Computed values

potassium tetrachlorocobaltate(II) (K2CoCl4) in P21/c, monoclinic; r2SCAN+U+rVV10; electron occupation of the 3p subshell per potassium atom 6.0; barycentre of the filled part of the K 3p band referenced to the valence band edge Ev -11.63 eV; electron occupation of the 3d subshell per cobalt atom 7.2; barycentre of the filled part of the Co 3d band referenced to the valence band edge Ev -2.70 eV; electron occupation of the 3p subshell per chlorine atom 5.7; barycentre of the filled part of the Cl 3p band referenced to the valence band edge Ev -1.60 eV
Ir2PtZn6 in P6/mmm, hexagonal; DFT-r2SCAN; density of states at the Fermi level 0.28 per eV per atom
Ca2PtZn4Ga3 in P-4m2; DFT-r2SCAN; width of the photon-energy range with hyperbolic dispersion 0.00 eV; avg. Im ε_inter for λ from 800 to 2500 nm 41
Ba5AgGa2 in I4/mcm, tetragonal; DFT-r2SCAN; electron occupation of the 4p subshell per gallium atom 3.1; Ga 4p-band center vs. EF (occupied states) -1.14 eV
Mg5Zn2Ga5 in C2/m, monoclinic; DFT-r2SCAN; formation enthalpy -0.1 eV per atom
MgGa2HfO6 in R3, rhombohedral; DFT-r2SCAN; B/G ratio 2.28; vl 6.56 km s⁻¹; transverse wave speed cT 3.45 km s⁻¹; Debye sound velocity vD 3.86 km s⁻¹; Debye temperature 525 K; lower limit of lattice thermal conductivity 1.6 W/(m K)
Ti4BBi in P21/m, monoclinic; DFT-r2SCAN; Ti–B nearest-neighbor distance 2.31 Å; Ti–Bi nearest-neighbor distance 2.80 Å
Pb2MnTeO6 in Fm-3m, cubic; r2SCAN+U shifted to the HSE06 gap; long-wavelength refractive index 2.31; high-frequency dielectric constant 5.36; real part of the complex refractive index at 589 nm 2.41; photon energy at which the direct absorption coefficient reaches 1 μm⁻¹ 3.42 eV; computed energy difference ΔE (absorption onset minus band gap) 1.00 eV; photon energy at which the direct absorption coefficient reaches 10 μm⁻¹ 4.10 eV
Co2Mn3Cr(PO4)6 in P1, triclinic; r2SCAN+U; average Co Bader charge 1.52 e; average Mn Bader charge 2.09 e; average Cr Bader charge 2.02 e; average P Bader charge 3.90 e; average O Bader charge -1.45 e
C11H17NO6 in P21, monoclinic; r2SCAN + SOC; valence-band spin-splitting energy 0.00 meV; spin splitting of the conduction band 0.00 meV
BaAg2BiAs in P4/nmm, tetragonal; r2SCAN+rVV10; resistivity × MFP, worst axis 250 ×10⁻¹⁶ Ω m²
Ga2SbOCl7 in P21/m; r2SCAN+rVV10; elastic stiffness C46 -1.9 GPa